We ran DFT (PBEsol) on Ni₃PdFeCo₃ in P4mm, tetragonal and found that its average DOS within approximately ±0.2 eV of the Fermi level is 1.138 states/eV per atom, its spin polarization near the Fermi level is -72.69 % and its largest local spin magnetic moment μ_spin is 2.703 Bohr magnetons.

When AuCu₂Y₃ in P4/mmm, tetragonal is calculated with DFT-LDA, the average DOS within approximately ±0.2 eV of the Fermi level is 0.592 states/eV per atom.

We ran DFT-LDA on GaCu₆Sb in Pmm2, orthorhombic (at 10 gigapascals) and found that its average DOS within approximately ±0.2 eV of the Fermi level is 0.256 states/eV per atom.

We ran DFT (r2SCAN) on Co2Pt2PdNi in P4mm and found that its average DOS within approximately ±0.2 eV of the Fermi level is 0.906 states/eV per atom, its spin polarization near the Fermi level is -68.62 % and its largest local spin magnetic moment μ_spin is 2.211 Bohr magnetons.

When In₂CuCoNi₂ in P3m1, trigonal is calculated with DFT (r2SCAN), the average DOS within approximately ±0.2 eV of the Fermi level is 0.440 states/eV per atom, the spin polarization near the Fermi level is -9.26 % and the largest local spin magnetic moment μ_spin is 1.535 Bohr magnetons.

We ran hybrid DFT (HSE06) on Ta₃TiB₄ in Pmm2, orthorhombic and found that its average DOS within approximately ±0.2 eV of the Fermi level is 0.181 states/eV per atom.

When Ru₃V₂Y in P4/mmm, tetragonal (at 6 gigapascals) is calculated with DFT-LDA, the average DOS within approximately ±0.2 eV of the Fermi level is 0.868 states/eV per atom.

When MoNb₂Ti in Immm, orthorhombic is calculated with DFT (PBEsol), the average DOS within approximately ±0.2 eV of the Fermi level is 1.200 states/eV per atom and the average band velocity magnitude at EF is 3.882 10⁵ m/s.

We ran M11-L on HgAsSb in P4/nmm and found that its average DOS within approximately ±0.2 eV of the Fermi level is 0.437 states/eV per atom.

When ZrTiVN3 in P3m1 is calculated with WC, the average DOS within approximately ±0.2 eV of the Fermi level is 0.524 states/eV per atom.

We ran AM05 on A15 niobium-germanium in Pm-3n, cubic (under biaxial strain of -1.5% in the (111) plane) (remark: doubtful: the cells may differ in a second way, such as a distortion that only some of them made, so their differences needn't come from the stated change) and found that its average DOS within approximately ±0.2 eV of the Fermi level is 1.290 states/eV per atom.

We ran HISS on GaAlZn₈ in C2/m, monoclinic (under biaxial strain of -0.5% in the (001) plane) and found that its average DOS within approximately ±0.2 eV of the Fermi level is 0.233 states/eV per atom, its strain energy is 0.298 meV/atom and its mean in-plane stress σ∥ (positive = tensile) is -0.744 GPa.